Calculated properties

- bare copper(111), reaction [C5H4N]* + Ru(PhEt)(Et-chd) → [C5H4N]Ru(PhEt)* + Et-chd (Ru(PhEt)(Et-chd) = (1-ethyl-1,4-cyclohexadiene)(ethylbenzene)ruthenium) at a full inhibitor layer of pyridine (bound by pyridine → C5H4N* + ½ H2; 4.7 per nm²), 1.48 nm² cell, gas at 10 Pa: transition-state theory on optB88-vdW//r2SCAN+rVV10 (remark: not checked against measurements; a surface atom is drawn up, over an unknown barrier; from a constrained structure, not a true saddle; with estimated vibrations) Arrhenius activation energy of the surface reaction starting from the adsorbed state at 250 °C 3.22 eV, common logarithm of the forward reaction rate coefficient (per second, from the adsorbed state) at 250 °C -15.1, log10 γ (γ = reaction probability per collision) at 250 °C -26.6
- amorphous WO3 with 4.1 OH per nm² (a model of tungsten's native oxide), carrying the product of O-H* + Mo(MeCp)(CO)2(NO) → O-Mo(CO)2(NO)* + MeCpH, H2 adsorbed, 1.46 nm² cell: transition-state theory on optB88-vdW//r2SCAN+rVV10 (remark: not checked against measurements; includes a rearrangement of the surface; one patch of a glass that a learned potential made; the precursor's own reaction is doubtful) log10(k_des/s⁻¹) for molecular desorption at 150 °C 12.2, log10(k_des/s⁻¹) for molecular desorption at 250 °C 12.8
- OH-terminated a-MoO3 (4.1 OH/nm²) as a model for molybdenum native oxide, reaction O-H* + MoO2Cl2 → O-MoO2Cl* + HCl at a full inhibitor layer of bis(dimethylamino)dimethylsilane (bound by SiMe2(NMe2)2 + H* → SiC4H12N* + C2H7N; 2.0 per nm²), 1.46 nm² cell, gas at 10 Pa: transition-state theory on rev-vdW-DF2//r2SCAN+rVV10 (remark: not checked against measurements; from a constrained structure, not a true saddle; one patch of a glass that a learned potential made; with estimated vibrations) log10(net TOF / s⁻¹) at 250 °C, without competing reactions -2.6, log10(net TOF / s⁻¹) at 400 °C, without competing reactions -2.3, log10(net TOF / s⁻¹) at 550 °C, without competing reactions -2.0
- clean TiN(100) surface, dicarbonyl(cyclopentadienyl)(ethyl)ruthenium adsorbed on a full inhibitor layer of acetylacetone (enol) (bound by Hacac → C5H7O2* + ½ H2; 3.4 per nm²), 1.78 nm² cell: transition-state theory on optB88-vdW//r2SCAN+rVV10 (remark: not checked against measurements; its electronic state is in doubt; with estimated vibrations) log10(k_des/s⁻¹) for molecular desorption at 150 °C 11.4, log10(k_des/s⁻¹) for molecular desorption at 250 °C 12.7
- bare cubic TaN(100), distorted, HfCl4 adsorbed on a full inhibitor layer of pyridine (bound by pyridine → C5H4N* + ½ H2; 5.2 per nm²), less one molecule per cell,, 1.54 nm² cell: optB88-vdW//r2SCAN+rVV10 (remark: not checked against measurements; its electronic state is in doubt; the ideal slab's distortion is peculiar to this cell) molecular adsorption energy, E(surface + molecule) − E(surface) − E(molecule) -1.96 eV
- bare amorphous Al2O3 substrate, HfCl4 adsorbed on a full inhibitor layer of aniline (bound by aniline → C6H6N* + H*; 2.7 per nm²), 1.11 nm² cell: transition-state theory on ωB97M-V//r2SCAN+rVV10 (remark: not checked against measurements; one patch of a glass that a learned potential made; with estimated vibrations) molecular desorption activation energy from the local Arrhenius slope at 250 °C 1.44 eV, log10(k_des/s⁻¹) for molecular desorption at 150 °C 1.5, log10(k_des/s⁻¹) for molecular desorption at 250 °C 4.8, log10(k_des/s⁻¹) for molecular desorption at 350 °C 7.0
- bare Ru(0001), reaction C8H18O3P* → C8H17* + HO3P* at a full inhibitor layer of octylphosphonic acid (bound by OctPO3H2 → PC8H18O3* + ½ H2; 5.7 per nm²), 1.57 nm² cell: r2SCAN+rVV10 (remark: this method missed its lab check on layers' densities and losses) activation energy E_a 3.06 eV
- a-HfO2 slab with 6.7 surface OH per nm², reaction O-H* + Y(MeCp)3 → O-Y(MeCp)2* + MeCpH (Y(MeCp)3 = tris(methylcyclopentadienyl)yttrium) at a full inhibitor layer of (dimethylamino)trimethylsilane (bound by SiMe3(NMe2) + H* → SiC3H9* + C2H7N; 2.5 per nm²), less one molecule per cell,, 1.19 nm² cell: ωB97M-V//r2SCAN+rVV10 (remark: not checked against measurements; one patch of a glass that a learned potential made) E_TS − E(separated reactants) 0.29 eV, activation energy from the adsorbed state 1.60 eV, inhibitor-induced shift in transition-state energy (inhibited minus uninhibited surface, each at its best site) 1.04 eV, adsorbed-product state energy with respect to the isolated reactants -0.44 eV, reaction energy to the fully separated products, referenced to the separated reactants -1.03 eV
- bare molybdenum(110), reaction MoCl5 → MoCl4* + Cl* at a full inhibitor layer of pinacolborane (bound by HBpin → BC6H12O2* + ½ H2; 2.6 per nm²), 1.54 nm² cell, gas at 10 Pa: transition-state theory on rev-vdW-DF2//r2SCAN+rVV10 (remark: not checked against measurements; each molecule is taken to wait as the bound ion; from a constrained structure, not a true saddle; the adsorbed precursor is ionized, so this holds only at about one per cell; the top may be a constrained point on the way into the layer; with estimated vibrations) common logarithm of the forward reaction rate coefficient (per second, from the adsorbed state) at 400 °C -1.4
- a-SiO2 slab with 4.1 surface OH per nm², bis(ethylcyclopentadienyl)ruthenium adsorbed on a full inhibitor layer of phenol (bound by phenol + OH* → C6H5O* + H2O; 4.1 per nm²), 1.45 nm² cell: transition-state theory on ωB97M-V//r2SCAN+rVV10 (remark: not checked against measurements; one patch of a glass that a learned potential made; the slab has a lower form; with estimated vibrations) molecular desorption activation energy from the local Arrhenius slope at 250 °C 0.96 eV, log10(k_des/s⁻¹) for molecular desorption at 150 °C 6.8, log10(k_des/s⁻¹) for molecular desorption at 250 °C 9.0, log10(k_des/s⁻¹) for molecular desorption at 350 °C 10.4
- W(110), with half a layer of O in threefold hollows (2×1), reaction [C4H9S]* + Hf(NMe2)4 → NMe2* + [C4H9S]Hf(NMe2)3 (Hf(NMe2)4 = tetrakis(dimethylamido)hafnium) at a full inhibitor layer of butanethiol (bound by BuSH → C4H9S* + ½ H2; 5.3 per nm²), less one molecule per cell,, 1.70 nm² cell, gas at 10 Pa: transition-state theory on r2SCAN+rVV10 (remark: not checked against measurements; from a constrained structure, not a true saddle; the final products' energy is unknown; the reference layer relaxed to a lower form; with estimated vibrations) log10(net TOF / s⁻¹) at 150 °C, without competing reactions -35.4, log10(net TOF / s⁻¹) at 250 °C, without competing reactions -30.0, log10(net TOF / s⁻¹) at 350 °C, without competing reactions -26.3
- disordered RuO2 layer on Ru(0001), with 3.8 OH per nm² (a model of ruthenium's native oxide), reaction Ru(EtCp)2 → C14H17Ru* + H* (by C-H scission; Ru(EtCp)2 = bis(ethylcyclopentadienyl)ruthenium) at a full inhibitor layer of bis(dimethylamino)dimethylsilane (bound by SiMe2(NMe2)2 + H* → SiC4H12N* + C2H7N; 1.9 per nm²), 1.57 nm² cell, gas at 10 Pa: transition-state theory on optB88-vdW//r2SCAN+rVV10 (remark: not checked against measurements; an unconfirmed saddle; its electronic state is in doubt; one patch of a glass that a learned potential made; the product can fall back, so it assumes a further step that takes 1 s; with estimated vibrations) log10(net TOF / s⁻¹) at 150 °C, without competing reactions -38.1, log10(net TOF / s⁻¹) at 250 °C, without competing reactions -33.6, log10(net TOF / s⁻¹) at 350 °C, without competing reactions -30.5
- amorphous Si3N4 film surface with NH2 and NH site densities of 4.3 and 4.3 nm⁻², respectively, reaction N-H* + MoO2Cl2 → N-MoO2Cl* + HCl at a full inhibitor layer of octylphosphonic acid (bound by OctPO3H2 + NH2* → PC8H18O3* + NH3; 4.3 per nm²), 1.16 nm² cell: HSE06-D3(BJ)//r2SCAN+rVV10 (remark: not checked against measurements; its edge-sharing tetrahedra may be unusually reactive; one patch of a glass that a learned potential made; other bonds change too; the slab has a lower form) reaction energy to the fully separated products, referenced to the separated reactants 0.40 eV
- Co(0001) surface with a full monolayer of hydrogen adsorbed at fcc sites, reaction MoO2Cl2 → MoO2Cl* + Cl*, 0.84 nm² cell, gas at 10 Pa: transition-state theory on r2SCAN+rVV10 (remark: this method missed its lab check on sticking probabilities; an unconfirmed saddle; another reaction may be faster; with estimated vibrations) Arrhenius activation energy of the surface reaction starting from the adsorbed state at 250 °C 1.30 eV, log₁₀ of the Arrhenius prefactor for the surface reaction starting from the adsorbed state, in s⁻¹, at 250 °C 13.0, common logarithm of the forward reaction rate coefficient (per second, from the adsorbed state) at 250 °C 0.4, log10 of the backward rate constant (s⁻¹) at 250 °C 12.2, base-10 logarithm of the per-site forward rate in s⁻¹ at 250 °C, assuming no reverse reaction -8.2
- amorphous Ta2O5 with 4.7 OH per nm², carrying the product of O-H* + Mo(NMe2)4 → O-Mo(NMe2)3* + HNMe2 (with further changes of bonds), reaction Mo(NMe2)2(NMe2·H)* + H2 → MoH(NMe2)(NMe2·H)* + HNMe2, 1.27 nm² cell, gas at 10 Pa: transition-state theory on optB88-vdW//r2SCAN+rVV10 (remark: not checked against measurements; one patch of a glass that a learned potential made; the precursor's own reaction is doubtful; the slab has a lower form) log10(net TOF / s⁻¹) at 150 °C, without competing reactions -8.1, log10(net TOF / s⁻¹) at 250 °C, without competing reactions -6.1, log10(net TOF / s⁻¹) at 350 °C, without competing reactions -4.7, log10(net TOF / s⁻¹) at 450 °C, without competing reactions -3.7